DFT results

PBEsol ΔSCF on r2SCAN+rVV10 geometries gives an F atom (bonded to 2 Zr of the surface) of reacted hexafluorobutadiene (split into C4F4 (on O and Zr) and 2 × F (on Zr)) on clean monoclinic ZrO2(-111) slab (surface coverage 0.75 nm⁻²) (remark: not checked against measurements; other products may be lower) a core-level F 1s binding-energy shift (relative to F bonded to C in gaseous C4F6, 1.35 Å from its heavy neighbour) of -4.64 eV.
HSE06 on r2SCAN geometries gives an In atom (neighbours O at 2.12, 2.15, 2.17, 2.25 and 2.43 Å; H at 1.91 Å; nearest metal Zn at 3.01 Å; 1.91 Å from the defect) at an O vacancy holding two H (charge 0; as two H on metals; the missing O was bonded to 2 In and 1 Ga; nearest metals Ga at 1.7 Å, In at 2.0 Å, In at 2.4 Å, Ga at 3.3 Å and Zn at 3.8 Å) in low-density a-InGaZnO4 model with ρ = 4.75 g·cm⁻³ (remark: such values missed their lab check, which had only other elements; a learned potential made the glass) a quadrupole coupling C_Q of ¹¹⁵In of -207 MHz and a field-gradient asymmetry η of 0.59.
transition-state theory on optB88-vdW//r2SCAN+rVV10 gives the reaction N-H* + HfCl4 → N-HfCl3* + HCl at a full inhibitor layer of acetic acid (bound by AcOH + NH2* → C2H3O2* + NH3; 4.3 per nm²) on amorphous Si3N4 with 4.3 NH2 and 4.3 NH per 100 Å² of surface (supercell area 1.16 nm², p_gas = 10 Pa) (remark: not checked against measurements; its edge-sharing tetrahedra may be unusually reactive; one patch of a glass that a learned potential made; the slab has a lower form; with estimated vibrations) a log10 of the net rate per site in s⁻¹, ignoring competing reactions (150 °C) of -11.8, a log10 of the net rate per site in s⁻¹, ignoring competing reactions (250 °C) of -7.0 and a log10 of the net rate per site in s⁻¹, ignoring competing reactions (350 °C) of -3.9.
HSE06-D3(BJ)//r2SCAN+rVV10 with a ωB97M-V cluster correction gives the etch step (*O)SiF3 + COF2(g) → *OCOF + SiF4(g) (COF2 breaking the last Si-O back bond; once the site has reacted with 1 HF) on α-quartz SiO2(0001) with 9.7 geminal silanols per nm² (1.44 nm² cell) (remark: not checked against measurements) an adsorption energy before reaction (negative if bound) of -0.24 eV, a reaction energy (from the separated reactants to the separated products) of -0.27 eV and a reaction energy (from the separated reactants to the adsorbed products, before desorption) of -0.03 eV.
RPBE on rescaled r2SCAN geometries predicts that the Zn-C pair (Zn on Cu's site and interstitial C) in Cu (Fm-3m) (108-site supercell, 3.14 Å apart, sharing 3 host neighbours, C beside 6 Cu) (remark: not checked against measurements) has a binding energy (positive if they attract) of 0.012 eV.
CCSD(T) with measured sublimation enthalpies gives the reaction Ru(tmm)(CO)3(g) + 11/2 O2(g) → Ru(s) + 7 CO2(g) + 3 H2(g) (tmm: trimethylenemethane) a reaction enthalpy at 298 K of -24.48 eV.
PBE0-D3(BJ)//ωB97X-D3(BJ) gives the gas-phase ion-pair formation e⁻ + TiCl(OEt) → Ti(OEt)⁺ + Cl⁻ + e⁻ (remark: not checked against measurements) a thermochemical threshold energy at 0 K of 7.72 eV.
LAK on r2SCAN geometries predicts that an H atom (neighbours Ga at 1.62 Å (which has 4 O), Ga at 2.13 Å (3 O); nearest O at 2.60 and 2.74 Å) at an O vacancy holding one H (charge 0; as H on metal; the missing O was bonded to 3 Ga; nearest metals Ga at 1.8 Å, Ga at 2.0 Å, Ga at 2.2 Å, Ga at 3.2 Å and Ga at 3.3 Å) in a-Ga2O3 (remark: a learned potential made the glass; this form is never the stable one in HSE06) has a net s spin on the atom (in its PAW sphere) of 0.008 electrons.
HSE06-D3(BJ)//r2SCAN+rVV10 with a ωB97M-V cluster correction gives the reaction Cl* + H* → HCl(g) (recombinative desorption) at two neighbouring atoms of a step's edge (Ge-Cl and Ge-H) on H-covered Si(001)-(2×1) with unrebonded SB step edges, apart from the reacting sites (slab model with a 4.73 nm² lateral cell) (remark: not checked against measurements; a state with two lone dangling bonds may have a lower, spin-polarized form) a reaction energy (to the adsorbed products, before desorption) of 2.15 eV.
HSE06-D3(BJ)//r2SCAN+rVV10 gives the reaction O-H* + Mo(NtBu)2(NMe2)2 → O-Mo(NtBu)(NHtBu)(NMe2)2* (Mo(NtBu)2(NMe2)2 = bis(tert-butylimido)bis(dimethylamido)molybdenum) on amorphous Ta2O5 with 4.7 OH/nm² (1.27 nm² of surface per supercell) (remark: r2SCAN+rVV10 missed its lab check on barriers; a lower, reacted state exists; crowded by its periodic images; one patch of a glass that a learned potential made; the slab has a lower form) an activation barrier (from the adsorbed state) of 0.70 eV.
optB88-vdW//r2SCAN+rVV10 predicts that the reaction Mo(NtBu)2(NMe2)2 → Mo(NtBu)2(NMe2)* + NMe2* (Mo(NtBu)2(NMe2)2 = bis(tert-butylimido)bis(dimethylamido)molybdenum) at a full inhibitor layer of butylphosphonic acid (bound by BuPO3H2 → PC4H10O3* + ½ H2; 5.9 per nm²) on bare Mo(110) surface (1.54 nm² of surface per supercell) (remark: not checked against measurements; a structure isn't fully relaxed; a surface atom is drawn up, over an unknown barrier; an inhibitor lifts off the surface, over an unknown barrier; from a constrained structure, not a true saddle; includes a rearrangement of the surface; its electronic state is in doubt; the inhibitors move aside, over an unknown barrier) has a transition-state energy (relative to the separated reactants) of 3.52 eV, an activation barrier (from the adsorbed state) of 4.35 eV and a shift of the transition-state energy by the inhibitor (inhibited less uninhibited surface, each at its best site) of 7.54 eV.
ωB97M-V//ωB97X-D3(BJ) gives the gas-phase dissociative electron attachment e⁻ + Fe(CO)3(CNMe) → Fe(CO)3⁻ + CNMe (CNMe: methyl isocyanide) (remark: not checked against measurements; a ground state's spin is unsure) a thermochemical threshold energy at 0 K of 0.17 eV.